DFT results

| compound | symmetry | method | remark | result |
|---|---|---|---|---|
| bilayer of WS2 | - | r²SCAN+rVV10 | - | normal stiffness 74.4 GPa/nm; shear stiffness 24.9 GPa/nm; vertical separation Δz from the lower layer's top atom to the upper layer's bottom atom 3.14 Å |
| InAs0.375P0.625/In0.8125Al0.1875P on InP(001) | - | HSE06 + spin-orbit coupling | - | conduction-band offset (In0.8125Al0.1875P minus InAs0.375P0.625) 0.428 eV; valence-band offset (InAs0.375P0.625 minus In0.8125Al0.1875P) 0.292 eV; theoretical band gap of InAs0.375P0.625 0.956 eV; theoretical band gap of In0.8125Al0.1875P 1.68 eV |
| P4132 Nb3Al2C(100) on Pbca HfO2(001), fit 2 | - | r²SCAN+rVV10 | - | minimum interfacial distance 1.84 Å; interfacial dipole shift -0.724 eV |
| I4/mmm NbGa3(101) on I-42d CdSnAs2(110) | - | r²SCAN+rVV10 with HSE06 band edges | this method failed a lab check: a barrier's change between two metals on one substrate | ΦBn -0.385 eV; ΦBp 0.576 eV |
| MoSe2 (0001) covered by Ar (111) | - | r²SCAN+rVV10 | - | W_sep 0.136 J/m2; minimum interfacial distance 3.76 Å; interfacial dipole shift -0.0934 eV |
| antimonene on SnS2 | - | r²SCAN+rVV10 | unreliable, as it has next to no gap | binding energy Eb 11.5 meV Å⁻²; interface spacing 3.61 Å; dipole-induced potential step at the interface -0.0517 eV |
| BaTe2 (112) on top of InSe (0001) [P63/mmc] | - | r²SCAN+rVV10 with HSE06 band edges | - | valence-band offset (BaTe2 minus InSe) 1.31 eV; conduction-band offset (BaTe2 minus InSe) 1.27 eV |
| Mn5Ge3 (0001) covered by Al (111), fit 2 | - | r²SCAN+rVV10 | - | W_sep 2.10 J/m2; minimum interfacial distance 2.43 Å; contact potential difference Φ(Al) − Φ(Mn5Ge3) 0.379 eV |
| CuAlTe2 (110) covered by Ra (110) | - | r²SCAN+rVV10 with HSE06 band edges | this method failed a lab check: a barrier's change between two metals on one substrate | ΦBn 0.671 eV; ΦBp 1.44 eV |
| I4/m Zr5Te4(100) on F-43m ZnTe(110) | - | r²SCAN+rVV10 with HSE06 band edges | this method failed a lab check: a barrier's change between two metals on one substrate | ΦBn 0.789 eV; ΦBp 1.24 eV |
| NiVTe2 | P-3m1 | r2SCAN | - | atomic volume 21.2 Å^3/atom |
| 2D heterostructure BN/MoS2 | - | HSE06 with r²SCAN's spin-orbit shift | - | theoretical band gap of MoS2 2.07 eV; theoretical band gap of BN 5.65 eV |
| Cr3C2 (001) covered by Er (10-10) | - | r²SCAN+rVV10 | - | W_sep 3.27 J/m2; minimum interfacial distance 2.50 Å; contact potential difference Φ(Er) − Φ(Cr3C2) -1.25 eV |
| BaSnF6 (11-20) covered by PdSb2 (100) | - | r²SCAN+rVV10 with HSE06 band edges | this method failed a lab check: a barrier's change between two metals on one substrate | ΦBn 1.34 eV; ΦBp 6.41 eV |
| Lu2O3 (110) covered by GdGaO3 (100) | - | r²SCAN+rVV10 | - | W_sep 1.90 J/m2; minimum interfacial distance 2.18 Å; interfacial dipole shift 0.103 eV |
| Mg (0001) covered by ZrAl3 (001) | - | r²SCAN+rVV10 | - | W_sep 1.80 J/m2; minimum interfacial distance 2.84 Å; contact potential difference Φ(ZrAl3) − Φ(Mg) 0.405 eV |